Simulation summary

When a single Cu adatom at an Ru-substituted B-type step of Cu(111), with every second edge atom replaced by Ru is calculated with transition-state theory on RPBE with PBEsol's prefactor (remark: the same calculation in r2SCAN+rVV10 missed its lab check on barriers; the added element's arrangement is assumed; only a scale, as the barrier is under 3 kT), the per-path rate constant for adatom hopping on the terrace at 25 °C is 2.9e+11 s⁻¹, the per-path rate constant for adatom hopping on the terrace at 100 °C is 4.2e+11 s⁻¹, the per-path rate constant for adatom hopping on the terrace at 250 °C is 6.4e+11 s⁻¹ and the per-path rate constant for adatom hopping on the terrace at 400 °C is 8.2e+11 s⁻¹.